diamond cubic Si in Fd-3m, substitutional Na impurity
functional: DD-RSH-CAM
remark: a charge may not be stable
(0/-) level relative to the valence band maximum: 0.83 eV
(0/-) level's depth below the conduction band minimum: 0.26 eV
(-/2-) level relative to the valence band maximum: 1.03 eV
(-/2-) level's depth below the conduction band minimum: 0.05 eV

nickel silicide (NiSi) in Pnma, (101) facet, outer planes as cut: Si/Si/Si/Si at depths of 0.0/0.6/1.4/2.0 Å, axes: 5.2 × 3.4 × 5.6 Å
functional: optB88-vdW//rev-vdW-DF2
remark: not checked against measurements
work function: 4.92 eV
measured: NiSi (Pnma): work function = 4.7 eV

TaN in P-6m2, free-standing 0.73 nm diameter [10-10] nanowire, 20 atoms per repeat, as Ta10N10
functional: r2SCAN
remark: this method missed its lab check on elements' work functions; magnetic here, unlike the bulk, perhaps spuriously; counted from a Fermi level inside its gap
work function: 4.06 eV

AlF3 adsorbed on W(110)
functional: optB88-vdW//rev-vdW-DF2
remark: the same calculation in rev-vdW-DF2 missed its lab check on binding energies
free energy of adsorption with harmonic vibrational contributions at 200 °C and 10 Pa: -0.75 eV
free energy of adsorption with harmonic vibrational contributions at 300 °C and 10 Pa: -0.50 eV
free energy of adsorption with harmonic vibrational contributions at 400 °C and 10 Pa: -0.26 eV

H impurity at the hcp-Ru Σ13(31-40)[0001] STGB, areal solute density 1/0.83 nm⁻²
functional: RPBE
remark: the same calculation in r2SCAN missed its lab check
E_seg at the most stable segregation site, relative to an interstitial site in bulk Ru (negative if bound): -0.20 eV

decomposition of chemisorbed or physisorbed NCH2CH2N to surface-bound NCH2CHN and H on Al/Ni-terminated NiAl(110)
functional: r2SCAN+rVV10//rev-vdW-DF2
remark: the same calculation in rev-vdW-DF2 missed its lab check
barrier height from the adsorbed reactant to the transition state: 0.89 eV

net reaction MoCl4(gas) + 4 Al(CH3)3(gas) → Mo(solid) + 4 Al(CH3)2Cl(gas) + 2 C2H6(gas)
functional: ωB97M(2) with measured sublimation enthalpies
remark: the same calculation in ωB97M-V missed its lab check
ΔrH(298 K): -6.18 eV

β-Bi2Rh, crystal structure from r²SCAN, cell edges a, b, c in order of increasing length
functional: r2SCAN + Boltzmann transport with a constant relaxation time
remark: this method missed its lab check on Hall coefficients for a constant mean free path; without dispersion, so weakly bound layers or chains may lie too far apart; a component's sign depends on the scattering that is assumed
direction-averaged initial slope dρ_H/dB of the ordinary Hall resistivity at 295 K (negative if electron-like): 6.87 ×10⁻¹⁰ m³/C